HSE06@PBE gives the (110) surface of Na2HF [P4/mmm] (9.4 Å slab) a calculated smallest direct gap of 4.704 eV.

PBE gives the (11-20) surface of BaYbPBr [R3m] (8.9 Å slab) (remark: 4f levels left out) a calculated smallest direct gap of 1.218 eV.

HSE06 gives SnPbSeTe [P4/nmm] a calculated smallest direct gap of 0.287 eV.

WC gives a 2D slab of MoSTe [R3m] (number of layers: 2) (remark: doubtful: the gap is so narrow that the bands may be crossed or inverted) a calculated smallest direct gap of 0.582 eV.